Computed values

With DFT-r2SCAN, we obtain for Ba3Fe2PoO5 in P4/mmm a volume of 18 Å³/atom.